Co3Ni (space group P-6m2)
functional: PBEsol
D(E) averaged from about 0.2 eV below to about 0.2 eV above E_F: 0.962 states/eV per atom
average v_F: 3.042 10⁵ m/s
spin polarization near E_F: -67.65 %
maximum atom-resolved spin moment: 1.688 μB

USn (space group R-3m), uniaxially strained by +1.6% along [0001]
functional: r2SCAN
D(E) averaged from about 0.2 eV below to about 0.2 eV above E_F: 1.272 states/eV per atom
average v_F: 3.284 10⁵ m/s
spin polarization near E_F: 64.04 %
maximum atom-resolved spin moment: 2.050 μB
ΔE vs. the undeformed cell: 3.376 meV atom⁻¹
axial stress under uniaxial loading (tensile positive): 2.724 GPa

Fe2PdMn6 (space group C2/m), +0.8% biaxial strain parallel to (001)
functional: PBEsol
remark: not the ground state; doubtful
D(E) averaged from about 0.2 eV below to about 0.2 eV above E_F: 1.214 states/eV per atom
spin polarization near E_F: 2.79 %
maximum atom-resolved spin moment: 2.040 μB
ΔE vs. the undeformed cell: 1.707 meV atom⁻¹
direction-averaged in-plane stress σ_ip (positive for tension): 3.018 GPa

CsRbIrCl4Br2 (space group I-4m2), +2.4% biaxial strain parallel to (001)
functional: optB88-vdW
remark: doubtful: the smearing may have much effect on the result
D(E) averaged from about 0.2 eV below to about 0.2 eV above E_F: 1.148 states/eV per atom
maximum atom-resolved spin moment: 0.004 μB

ordered Mg0.5Cd0.5CoNiIn (space group P-4m2), at 6 gigapascals
functional: HSE06
D(E) averaged from about 0.2 eV below to about 0.2 eV above E_F: 0.294 states/eV per atom
spin polarization near E_F: -12.64 %
maximum atom-resolved spin moment: 1.784 μB

FeSi2 (space group P6/mmm)
functional: LDA
D(E) averaged from about 0.2 eV below to about 0.2 eV above E_F: 0.539 states/eV per atom
average v_F: 5.215 10⁵ m/s
spin polarization near E_F: -27.05 %
maximum atom-resolved spin moment: 2.360 μB
relative energy E_rel (reference: Cmce structure): 757.2 meV atom⁻¹

Ag4Si3 (space group I4mm), lattice parameters set to Ag4Al3 values
functional: BEEF-vdW
remark: doubtful
D(E) averaged from about 0.2 eV below to about 0.2 eV above E_F: 0.364 states/eV per atom

TiTa2NiSi4 (space group Pmm2), at 6 gigapascals
functional: HSE06
D(E) averaged from about 0.2 eV below to about 0.2 eV above E_F: 0.456 states/eV per atom

Ir4In3Pb3 (space group P2/m)
functional: HSE06
D(E) averaged from about 0.2 eV below to about 0.2 eV above E_F: 0.316 states/eV per atom

TaPd2Cu (space group P4/mmm), on the lattice of TaAu2Cu
functional: LAK
D(E) averaged from about 0.2 eV below to about 0.2 eV above E_F: 0.570 states/eV per atom
average v_F: 4.609 10⁵ m/s

CoAu3Sn4 (space group P-3m1)
functional: OFR2
D(E) averaged from about 0.2 eV below to about 0.2 eV above E_F: 0.436 states/eV per atom

MnHgSSe (space group P3m1)
functional: PBEsol+SOC
remark: not the ground state
D(E) averaged from about 0.2 eV below to about 0.2 eV above E_F: 0.076 states/eV per atom
maximum atom-resolved spin moment: 4.247 μB
largest orbital moment magnitude on any atom: 0.015 μB

Y2IrPd3 (space group R-3m), at 12 gigapascals
functional: r2SCAN
D(E) averaged from about 0.2 eV below to about 0.2 eV above E_F: 0.689 states/eV per atom

TiNbN (space group P4/nmm), lattice parameters set to ZrNbN values
functional: LDA
D(E) averaged from about 0.2 eV below to about 0.2 eV above E_F: 0.567 states/eV per atom

PtZn8 (space group I4/mmm), lattice parameters set to PtPd8 values
functional: LDA
D(E) averaged from about 0.2 eV below to about 0.2 eV above E_F: 0.318 states/eV per atom

MoCr4Mg (space group F-43m)
functional: LDA
D(E) averaged from about 0.2 eV below to about 0.2 eV above E_F: 0.463 states/eV per atom

Pd2Pt2Ni3 (space group Cmmm), on the lattice of Co2Pt2Ni3
functional: PBEsol
D(E) averaged from about 0.2 eV below to about 0.2 eV above E_F: 1.535 states/eV per atom
spin polarization near E_F: -44.22 %
maximum atom-resolved spin moment: 0.666 μB

ordered Hf0.5Zr0.5IrCoPb (space group P-4m2)
functional: MGGAC
D(E) averaged from about 0.2 eV below to about 0.2 eV above E_F: 0.096 states/eV per atom
spin polarization near E_F: 19.33 %
maximum atom-resolved spin moment: 1.758 μB

Pb2CSn (space group Ama2), +0.5% biaxial strain parallel to (001)
functional: HSE06
D(E) averaged from about 0.2 eV below to about 0.2 eV above E_F: 0.273 states/eV per atom

GaAl3N3As (space group P3m1)
functional: rSCAN
D(E) averaged from about 0.2 eV below to about 0.2 eV above E_F: 0.070 states/eV per atom

La2PtP2 (space group P63/mmc)
functional: r2SCAN
D(E) averaged from about 0.2 eV below to about 0.2 eV above E_F: 0.249 states/eV per atom

HfTe2 (hafnium ditelluride) (space group P63mc)
functional: LDA
D(E) averaged from about 0.2 eV below to about 0.2 eV above E_F: 0.278 states/eV per atom

AuCu3 (space group I4/mmm), uniaxially strained by +1.5% along [001]
functional: HLE17
D(E) averaged from about 0.2 eV below to about 0.2 eV above E_F: 0.253 states/eV per atom
average v_F: 12.30 10⁵ m/s

MnCo4Pd (space group P3m1)
functional: r2SCAN
D(E) averaged from about 0.2 eV below to about 0.2 eV above E_F: 0.569 states/eV per atom
spin polarization near E_F: -52.18 %
maximum atom-resolved spin moment: 3.717 μB

BaMgZn2 (space group R3m), +2% uniaxial strain along [0001]
functional: LDA
D(E) averaged from about 0.2 eV below to about 0.2 eV above E_F: 0.718 states/eV per atom
average v_F: 4.099 10⁵ m/s
ΔE vs. the undeformed cell: 1.160 meV atom⁻¹
axial stress under uniaxial loading (tensile positive): 0.815 GPa

ZrGe2 (zirconium digermanide) (space group P6222)
functional: LDA
D(E) averaged from about 0.2 eV below to about 0.2 eV above E_F: 0.420 states/eV per atom

Lu4CuIn3 (space group P4/mmm), +2.4% biaxial strain in the (001) plane
functional: r2SCAN
remark: doubtful
D(E) averaged from about 0.2 eV below to about 0.2 eV above E_F: 0.589 states/eV per atom
ΔE vs. the undeformed cell: 5.558 meV atom⁻¹

HfTi2Te6 (space group P-31m), +2.4% biaxial strain parallel to (0001)
functional: TM
remark: doubtful: the average over energy may be far from the value at the Fermi level itself, and can even change the other way
D(E) averaged from about 0.2 eV below to about 0.2 eV above E_F: 0.463 states/eV per atom

MnZnCd2In3 (space group C2/m)
functional: PBEsol
remark: doubtful
D(E) averaged from about 0.2 eV below to about 0.2 eV above E_F: 0.429 states/eV per atom

SrCd2Bi2 (space group P-3m1)
functional: PBEsol
D(E) averaged from about 0.2 eV below to about 0.2 eV above E_F: 0.060 states/eV per atom
Voigt–Reuss–Hill shear modulus: 12.13 GPa
isotropic Young's modulus in the Voigt–Reuss–Hill (VRH) scheme: 32.85 GPa
elastic tensor component C11: 66.36 GPa
elastic tensor component C12: 29.42 GPa
elastic tensor component C13: 23.22 GPa

TaNbCo3Al3 (space group P4mm), -1% biaxial strain parallel to (001)
functional: r2SCAN
remark: doubtful: the average over energy may be far from the value at the Fermi level itself, and can even change the other way
D(E) averaged from about 0.2 eV below to about 0.2 eV above E_F: 0.909 states/eV per atom

Ta4VW (space group C2/m)
functional: PBEsol
D(E) averaged from about 0.2 eV below to about 0.2 eV above E_F: 1.208 states/eV per atom